Calculated properties

decomposition of adsorbed CHCHO to adsorbed HCO and adsorbed CH on the Cu(111) surface | RPBE//rev-vdW-DF2 (remark: not checked against measurements) | ΔEr (each adsorbed species calculated separately) 1.77 eV
clean Ru(0001), reaction Si(nPr)(OMe)3 → Si(nPr)(OMe)2* + OMe* (Si(nPr)(OMe)3 = trimethoxy(propyl)silane), 1.01 nm² cell | optB88-vdW//r2SCAN+rVV10 (remark: not checked against measurements) | energy of the adsorbed products relative to the separated reactants, with surface annealing -1.95 eV
the reaction SiBr2CH3* → SiBrCH3* + Br* on Si-terminated tetragonal WSi2(112) | rev-vdW-DF2 (remark: not checked against measurements) | ΔEr (each adsorbed species calculated separately) -0.43 eV
CH3Cl(a) → CH3(a) + Cl(a) on the Rh(211) facet | rev-vdW-DF2 (remark: not checked against measurements) | ΔEr (each adsorbed species calculated separately) -1.55 eV
TiNF2* dissociation into TiF2* and N* on the N/Ti-terminated TiN(100) surface | optB88-vdW//rev-vdW-DF2 (remark: this method puts whole depositions too far uphill) | ΔEr (each adsorbed species calculated separately) 2.60 eV
amorphous Si3N4 with 4.3 NH2 and 4.3 NH per nm², reaction N-H* + Si2H6 → N-SiH2(SiH3)* + H2, 1.16 nm² cell | optB88-vdW//r2SCAN+rVV10 (remark: not checked against measurements; its edge-sharing tetrahedra may be unusually reactive; one patch of a glass that a learned potential made; the slab has a lower form) | E(adsorbed products) − E(separated reactants) -0.82 eV | reaction energy between isolated reactants and isolated products -0.74 eV | ΔE_des (gaseous product) 0.08 eV
the reaction AlH2(N(CH3)2)* → AlH2* + N(CH3)2* on Al-terminated Al3Ti(110) | RPBE//rev-vdW-DF2 (remark: this method puts whole depositions too far uphill) | ΔEr (each adsorbed species calculated separately) 0.27 eV
α-cristobalite SiO2(101) with single silanols (one OH per surface Si) at 4.9 per nm², reaction O-GaMe2* → O-Ga(CH2)* + CH4 (hydrogen transfer between ligands; following O-H* + GaMe3 → O-GaMe2* + CH4; the grafted Ga is bonded to one O and one OH of the surface), 1.63 nm² cell | RPBE//r2SCAN+rVV10 (remark: not checked against measurements; other bonds change too) | net reaction energy to the desorbed, separated products -0.60 eV | surface reaction energy excluding product desorption -0.51 eV | desorption energy of the volatile product -0.09 eV
surface reaction IrCl(ads) + H(ads) → Ir(ads) + HCl(ads) on IrAl(110), Al/Ir-terminated | r2SCAN+rVV10//rev-vdW-DF2 (remark: this method puts whole depositions too far uphill) | ΔEr (each adsorbed species calculated separately) 2.16 eV
bare W(110), reaction MoF6 → MoF4* + F* + F* (in which further bonds part too), 1.13 nm² cell | r2SCAN+rVV10 (remark: not checked against measurements; other bonds change too) | energy of the adsorbed products relative to the separated reactants, with surface annealing -5.88 eV
amorphous Al2O3 with 7.2 OH per nm², reaction O-H* + Mo(MeCp)(CO)2(NO) → O-Mo(CO)2(NO)* + MeCpH (Mo(MeCp)(CO)2(NO) = dicarbonyl(methylcyclopentadienyl)(nitrosyl)molybdenum) at a full inhibitor layer of acetylacetone (enol) (bound by Hacac + OH* → C5H7O2* + H2O; 3.6 per nm²), 1.11 nm² cell | r2SCAN+rVV10 (remark: not checked against measurements; a surface atom is drawn up, over an unknown barrier; one patch of a glass that a learned potential made; the slab has a lower form) | E(adsorbed products) − E(separated reactants) 1.96 eV | reaction energy between isolated reactants and isolated products 1.72 eV
Pt(111) with 0.9 Cl per nm² on its terrace, etch step *PtCl + *Cl → PtCl2(g) (the Pt is an adatom, and takes Cl from the terrace), 1.07 nm² cell | rev-vdW-DF2//r2SCAN+rVV10 (remark: not checked against measurements; its electronic state is in doubt; the open-shell product is less sure) | energy change of reaction through to fully separated products 3.13 eV | energy to desorb the gaseous product 3.05 eV | desorption energy of the gaseous product relative to its most stable adsorbed state found 3.32 eV
dissociation of adsorbed cyclo[CH(SiH)CHCHCHCH] into adsorbed Cp and SiH on Si-terminated IrSi(011) (lattice parameters b < a < c) | RPBE//rev-vdW-DF2 (remark: not checked against measurements) | ΔEr (each adsorbed species calculated separately) 0.03 eV
conversion of adsorbed MoO(NH3)(OH) to adsorbed MoO(H2O)(NH2) on Mo/N-terminated β-Mo2N(001) | r2SCAN+rVV10//rev-vdW-DF2 (remark: this method puts whole depositions too far uphill) | ΔEr (each adsorbed species calculated separately) 0.47 eV
the reaction CH3CH* → CH2CH* + H* on Si-terminated TaSi2(10-12) | rev-vdW-DF2 (remark: not checked against measurements) | ΔEr (each adsorbed species calculated separately) 0.01 eV
carbon-doped oxide (SiCOH) with two CH3 for every three Si (amorphous Si27C18O45H54 model), reaction Si-CH3 + H2S → Si-SH + CH4 of one molecule with one Si-CH3 bond, at one 1.84 Å bond picked as typical, with the attacked Si bonded to 3 O and 1 C, and the leaving C to 3 H and 1 Si at angles of 111°, 111° and 111° to the bond | r2SCAN+rVV10 (remark: this method missed its lab check on reaction energies; the glass is a bond-switching model) | reaction energy (relative to the gas-phase molecule and pristine glass, by-product in the gas phase, negative if exothermic) -0.66 eV
a-HfO2 slab with 6.7 surface OH per nm², reaction [C2H5O]* + HfCl4 → Cl* + [C2H5O]HfCl3 at a full inhibitor layer of ethanol (bound by EtOH + OH* → C2H5O* + H2O; 5.9 per nm²), 1.19 nm² cell | rev-vdW-DF2//r2SCAN+rVV10 (remark: not checked against measurements; one patch of a glass that a learned potential made) | reaction energy between isolated reactants and isolated products -0.32 eV
*SiHN(CH3)2 → *N(CH3)2 + *SiH on the Si-terminated (110) facet of Mo3Si | RPBE//rev-vdW-DF2 (remark: not checked against measurements) | ΔEr (each adsorbed species calculated separately) 0.14 eV
native copper oxide modeled as Cu2O(100) with 5.6 bridging OH nm⁻², reaction Ru(tmm)(CO)3 → Ru(tmm)(CO)2* + CO (Ru(tmm)(CO)3 = tricarbonyl(trimethylenemethane)ruthenium) at a full inhibitor layer of 3-hexyne (bound by hexyne + H* → C6H11*; 2.8 per nm²), 1.43 nm² cell | rev-vdW-DF2//r2SCAN+rVV10 (remark: not checked against measurements) | E(adsorbed products) − E(separated reactants) 2.47 eV
SiOₓ glass (x = 1.75, simulated as Si40O70), reaction Si-O + H2O → Si-OH + H-O of one molecule with one Si-O bond, at one 1.63 Å bond picked as typical, with the attacked Si bonded to 4 O, and the leaving O to 2 Si at an angle of 139° to the bond | rev-vdW-DF2 on r2SCAN+rVV10 geometries (remark: the same calculation in r2SCAN+rVV10 missed its lab check on reaction energies; the glass is a bond-switching model; other bonds change too) | ΔE_rxn (vs. free molecule + empty glass, negative = favourable) 0.75 eV
SiF2I* -> SiF2* + I* on PtSi(011) with Si termination, in the b < a < c setting | RPBE//rev-vdW-DF2 (remark: not checked against measurements) | ΔEr (each adsorbed species calculated separately) -0.26 eV
Si(111) covered by 1 ML Br (one per top Si atom), etch step (*Si)3SiBr + Br(g) → (*Si)2SiBr2 + *Si• (Br• breaking the Si-Si back bond), 1.15 nm² cell | RPBE//r2SCAN+rVV10 (remark: not checked against measurements; a ligand bridges two atoms, which the equation doesn't show; its electronic state is in doubt; other bonds change too; the product isn't quite the equation's; without the halogen atom's spin-orbit coupling) | reaction energy from the separated reactants to the product 1.98 eV
decomposition of adsorbed CHCHO to adsorbed HCO and adsorbed CH on the Ir(111) surface | RPBE//rev-vdW-DF2 (remark: not checked against measurements) | ΔEr (each adsorbed species calculated separately) -0.40 eV
the reaction SiH3N(CH3)2* → SiH2N(CH3)2* + H* on Si-terminated tetragonal MoSi2(112) | RPBE//rev-vdW-DF2 (remark: not checked against measurements) | ΔEr (each adsorbed species calculated separately) -0.94 eV
elementary step ScBr3* + H* → ScBr2* + HBr* on Al/Sc-terminated Al3Sc(111) | optB88-vdW//rev-vdW-DF2 (remark: this method puts whole depositions too far uphill) | ΔEr (each adsorbed species calculated separately) 2.63 eV
surface reaction RhI* → Rh* + I* on the Si-terminated MnP-type RhSi(011) surface (axes b < a < c) | RPBE//rev-vdW-DF2 (remark: this method puts whole depositions too far uphill) | ΔEr (each adsorbed species calculated separately) 0.61 eV
surface decomposition of CHNH* to CNH* + H* on the Si termination of NiSi2(111) | rev-vdW-DF2 (remark: not checked against measurements) | ΔEr (each adsorbed species calculated separately) 0.63 eV
the reaction SiN(CH3)2* → N(CH3)2* + Si* on Si-terminated C49-TiSi2(021) (axes a < c < b) | RPBE//rev-vdW-DF2 (remark: not checked against measurements) | ΔEr (each adsorbed species calculated separately) 0.30 eV
clean Mo(110), reaction Mo(CO)6 → Mo(CO)5* + CO* at a full inhibitor layer of CF3COOH (bound by CF3COOH → C2OF3* + O* + ½ H2; 3.9 per nm²), 1.54 nm² cell | rev-vdW-DF2//r2SCAN+rVV10 (remark: not checked against measurements) | E(adsorbed products) − E(separated reactants) 0.24 eV
Ge(001)-(2×1), bare except at the reaction site, reaction BH* → B* + H* (decomposition of an adsorbed fragment; the group's H moves to a surface Ge atom that is bonded to its site) bridging neighbouring atoms of two dimers in one row (Ge and Ge), 2.56 nm² cell | r2SCAN+rVV10 (remark: not checked against measurements; other bonds change too; the surface rearranged as it relaxed) | ΔrE 0.80 eV
amorphous MoO3 surface bearing 4.1 OH groups per square nanometer, a model of the native oxide on Mo metal, reaction O-H* + Ru(chd)(CO)3 → O-Ru(CO)3(chd·H)* (Ru(chd)(CO)3 = tricarbonyl(1,3-cyclohexadiene)ruthenium), 1.46 nm² cell | r2SCAN+rVV10 (remark: not checked against measurements; one patch of a glass that a learned potential made) | E(adsorbed products) − E(separated reactants) -1.13 eV
amorphous InGaZnO4 with 6.9 OH per nm², reaction HfCl4 → HfCl3* + Cl*, 1.16 nm² cell | r2SCAN+rVV10 (remark: not checked against measurements; one patch of a glass that a learned potential made; other bonds change too; the slab has a lower form) | energy of the adsorbed products relative to the separated reactants, with surface annealing -3.26 eV